Simulation summary

According to DFT (r2SCAN), CrPd₅PtTe₂ in #107 has a modulus of rigidity of 35 GPa and a Young's modulus E of 95 GPa.
According to r²SCAN+rVV10, RbNdTe₂ in #166 has a modulus of rigidity of 18 GPa and a Young's modulus E of 45 GPa.
According to DFT (r2SCAN), CaTe₂O₅ in #14 has a modulus of rigidity of 19 GPa and a Young's modulus E of 47 GPa.
At the DFT (r2SCAN) level, CoIr2Te6 in C2/m shows a modulus of rigidity of 21 GPa and a Young's modulus E of 55 GPa.
At the DFT (r2SCAN) level, CaBiO2Cl in P21/m shows a modulus of rigidity of 21 GPa and a Young's modulus E of 55 GPa.
According to DFT (r2SCAN), CaAg in #221 has a modulus of rigidity of 16 GPa and a Young's modulus E of 41 GPa.
According to DFT (r2SCAN), Bi₇NbSi₈O₂₈ in #1 has a modulus of rigidity of 46 GPa and a Young's modulus E of 118 GPa.
Experimentally, Na2Si2O5 (amorphous) has a shear modulus of 22.9 GPa and a Young's modulus of 60.3 GPa. According to DFT (r2SCAN), alpha-Na₂Si₂O₅ has a modulus of rigidity of 28 GPa and a Young's modulus E of 69 GPa.
According to DFT (r2SCAN), Co₁₀SnB₃ in #225 has a modulus of rigidity of 81 GPa and a Young's modulus E of 217 GPa.
According to DFT (r2SCAN), oxyvanite (V₃O₅) has a modulus of rigidity of 85 GPa and a Young's modulus E of 226 GPa.
According to DFT (r2SCAN), Sc₃GaC in #221 has a modulus of rigidity of 94 GPa and a Young's modulus E of 218 GPa.
According to DFT (r2SCAN), ScZr₂Bi in #63 has a modulus of rigidity of 37 GPa and a Young's modulus E of 97 GPa.
According to r²SCAN+rVV10, CuSbS in #62 has a modulus of rigidity of 27 GPa and a Young's modulus E of 70 GPa.
According to r²SCAN+rVV10, ZnSbO₂Cl in #14 has a modulus of rigidity of 15 GPa and a Young's modulus E of 37 GPa.
According to r²SCAN+rVV10, AgGePS in Pca21 has a modulus of rigidity of 24 GPa and a Young's modulus E of 65 GPa.
According to DFT (r2SCAN), Ti₂VO₅ in #63 has a modulus of rigidity of 72 GPa and a Young's modulus E of 193 GPa.
According to DFT (r2SCAN), Zr2CuAl in Fm-3m has a modulus of rigidity of 35 GPa and a Young's modulus E of 96 GPa.
According to DFT (r2SCAN), TiNiSi-type TiPtGe has a modulus of rigidity of 80 GPa and a Young's modulus E of 211 GPa.
At the r²SCAN+U level, Li₂Mn₅F₁₂ in #14 shows a modulus of rigidity of 29 GPa and a Young's modulus E of 77 GPa.
At the DFT (r2SCAN) level, Mn2NbS6 in C2/m shows a modulus of rigidity of 17 GPa and a Young's modulus E of 42 GPa.
At the DFT (r2SCAN) level, MoSi35C36 in P3m1 shows a modulus of rigidity of 189 GPa and a Young's modulus E of 444 GPa.
According to DFT (r2SCAN), LaNi₂Si in #63 has a modulus of rigidity of 35 GPa and a Young's modulus E of 96 GPa.
According to DFT (r2SCAN), V₃Ni₁₂Al in #187 has a modulus of rigidity of 103 GPa and a Young's modulus E of 269 GPa.
At the DFT (r2SCAN) level, GdGaO₃ in #62 shows a modulus of rigidity of 91 GPa and a Young's modulus E of 235 GPa.